First-principles data

Formula; Symmetry; Method; Volume per atom [Å³ per atom]
Co₂OS; P3m1; DFT-PBEsol; 12.1
MgO₆Si₂Zn; R3; DFT-PBEsol; 8.9